DFT results

compound & symmetry & case & functional & work function Φ [eV] \\
\hline
Ti2LuB6(11-23) surface & R-3m & - & DFT (r2SCAN) & 3.97 \\
Ag2Nb3Se6 & Pbcn & (001) surface & DFT (r2SCAN) & 4.59 \\
PdPtSb2Se2 & Pca21 & (010) surface & r2SCAN+rVV10 & 5.40 \\
Bi3Sr5(11-21) surface & P6_3/mcm & - & r2SCAN+rVV10 & 2.61 \\
Co2VB4(1 4 1) surface & Immm & treated as non-magnetic & DFT (r2SCAN) & 4.80 \\
Y5Si3C(10-12) surface & P6_3/mcm & - & DFT (r2SCAN) & 3.29 \\
OsK2O4(0 0 1) surface & I4/mmm & - & DFT (r2SCAN) & 2.55 \\
InHfIr2(3 3 1) surface & Fm-3m & - & DFT (PBEsol) & 4.03 \\